Task: estimate the r2SCAN result for CsInVCl6 [P312] (remark: not the ground state; doubtful).
Answer: directionally averaged hole effective mass (harmonic mean) 7.559 m0

Task: estimate the PBEsol result for ordered Hg0.6Zn0.4Te [Imm2].
Answer: K0 45 GPa

Task: estimate the LDA result for Cd3S2Te [P63mc].
Answer: calculated energy band gap 0.00 eV

Task: estimate the mBEEF result for ZrTaSi [P-62m].
Answer: density of electronic states g(E) within roughly 0.4 eV on either side of the Fermi level 0.767 states/eV per atom

Q: What does r2SCAN give for neutral Al_{V} in V2CuAl [P4/mmm] (32-site supercell, all Δμ = 0 relative to the elemental phases)?
A: The ΔEf is -0.06 eV.

Task: estimate the HSE06 result for neutral Va_{O} (site 2 of 5) in Lu2GeSiO7 [Cm] (33-atom supercell).
Answer: calculated max. energy gap near EF 3.964 eV and calculated gap between the highest occupied and lowest unoccupied levels 3.964 eV

Task: estimate the r2SCAN+rVV10 result for a Co3Ga4(0001) slab [R-3m] (thickness t = 19.2 Å).
Answer: density of electronic states g(E) within roughly 0.2 eV on either side of the Fermi level 0.664 states/eV per atom

Task: estimate the HISS result for a VRu3(0001) slab [P63/mmc] (thickness t = 6.3 Å).
Answer: electron work function 4.45 eV

Task: estimate the SevenNet-0+D3(BJ) (machine-learned potential) result for neutral Va_{Ca} (14-fold site) in Ca9Sn3O2 [P-3m1] (28-site supercell, all Δμ = 0 relative to the elemental phases).
Answer: ΔEf 1.46 eV

Q: What does HSEsol give for Sc3In5 [Cmmm]?
A: The density of electronic states g(E) within roughly 0.4 eV on either side of the Fermi level is 0.460 states/eV per atom.

Q: What does PBEsol give for a neutral Ti vacancy in CaTiO3 [Imma] (40-atom cell, from the pure elements)?
A: The ΔEf is 15.66 eV.

Q: What does r2SCAN give for Mg_{Au} in Rb2AuBi [Cmcm] (25% Mg doping)?
A: The length of lattice vector a is 11.23 Å, the cell parameter along the b axis is 8.585 Å, the unit cell dimension c is 6.612 Å, the ⟨d⟩ from the doped site to its 2 NNs is 2.815 Å and the lattice volume change on a per-atom basis is 0.208 %.

Task: estimate the PBEsol result for MgPb7S8 [C2/m].
Answer: E_form -0.64 eV/atom

Q: What does MACE-MPA-0 (machine-learned potential) give for TaNb2VN4 [P3m1]?
A: The E_form is -1.01 eV/atom.

Task: estimate the HSE06 result for Sr_{Ba} (6-fold site) in Ba3Cr2O8 [R-3m] (sublattice concentration 1/6) (remark: doubtful: the cells may differ in a second way, such as a distortion that only some of them made, so their differences needn't come from the stated change).
Answer: density of electronic states g(E) within roughly 0.4 eV on either side of the Fermi level 0.000 states/eV per atom

Task: estimate the rev-vdW-DF2 result for As_{S} (site 2 of 3) in ordered ZrS1.5Te0.5 [C2/m] (sublattice concentration 1/18).
Answer: calculated gap between the highest occupied and lowest unoccupied levels 0.000 eV

Task: estimate the r2SCAN result for Co_{Ni} in ScNi6Si6 [P-31m] (sublattice concentration 1/18).
Answer: density of electronic states g(E) within roughly 0.4 eV on either side of the Fermi level 0.523 states/eV per atom

Q: What does PBEsol give for Y5CuTe4 [I4/m]?
A: The calculated energy band gap is 0.00 eV.

Task: estimate the HSE06 result for Mo_{Cr} in BaCrO4 [I41/a] (sublattice concentration 1/10).
Answer: length of lattice vector a 5.373 Å, unit cell dimension c 13.19 Å, ⟨d⟩ from the doped site to its 4 NNs 1.754 Å and lattice volume change on a per-atom basis 0.886 %

Q: What does MACE-MPA-0 (machine-learned potential) give for neutral Ar_{i} in antiperovskite Rb3AuO [Pm-3m] (40-site supercell, all Δμ = 0 relative to the elemental phases)?
A: The ΔEf is 0.17 eV.

Task: estimate the optB88-vdW result for I substituting for Se (site 1 of 2) in LaIr4Se8 [R-3m] (1 in 16).
Answer: density of electronic states g(E) within roughly 0.4 eV on either side of the Fermi level 0.294 states/eV per atom

Task: estimate the PBEsol result for Ti_{Sc} (12-fold site) in Sc6Sn2Si [P31m] (sublattice concentration 1/18).
Answer: energy of substitution 0.30 eV

Task: estimate the PBEsol result for Cd3ZnTe2Se2 [C2].
Answer: transverse acoustic velocity vT in polycrystalline form 1.726 km s⁻¹ and θD from elastic constants 187.5 K

Q: What does TASK give for a sheet of BaSe2O5 [C2/c] (2 layers)?
A: The valence band maximum below the vacuum level is 6.43 eV.

Q: What does PBEsol+DMFT give for K2MnI3Cl3 [Fmm2]?
A: The largest screened d-shell local moment in the paramagnetic phase is 3.555 Bohr magnetons and the maximum short-time (τ = 0) d-shell moment is 3.738 Bohr magnetons.

Task: estimate the PBEsol result for AgCu5Zn4 [P4/mmm].
Answer: softest optical mode frequency at q = 0 (negative if unstable) 69.15 cm-1

Q: What does PET-OMat-S+D3(BJ) (machine-learned potential) give for a neutral Cd vacancy (site 1 of 2) in CdSnO2 [Pmm2] (24-atom cell, from the pure elements) (remark: doubtful: a label or description may not fit the structure that was computed)?
A: The ΔEf is 2.62 eV.

Q: What does r2SCAN+D3(BJ) give for a nanosheet of HfTeSe4 [P2/m] (2-layer-thick film)?
A: The cleaving energy is 0.33 J/m².

Task: estimate the r2SCAN result for SrS2O [Aea2].
Answer: average electron effective mass 0.93 m0

Q: What does PBEsol give for a Pd5Al2(001) slab [C2/c] (thickness t = 10.7 Å)?
A: The E_surf is 1.83 J/m².

Task: estimate the PBEsol result for AgTeI [C2/m] (remark: doubtful).
Answer: directionally averaged hole effective mass (harmonic mean) 1.028 m0

Q: What does PBEsol give for a Mg2La3In(110) slab [P4/mmm] (thickness t = 11.0 Å)?
A: The E_surf is 0.85 J/m².